an O atom in an interstitial position near the boundary between orthorhombic HfO2(100) and amorphous SiO2 (0.1 Å into the orthorhombic HfO2 from interface 1, bonded to 1 Hf + 1 O at charge +1, bonded to 1 Hf + 1 Si at charge -2) was studied in DFT-r2SCAN (remark: one site in one model; the same calculation in HSE06 missed its lab check), where its transition level above valence band of orthorhombic HfO2 (+1/0) equals 1.00 eV and its transition level above valence band of orthorhombic HfO2 (0/-2) equals 1.27 eV.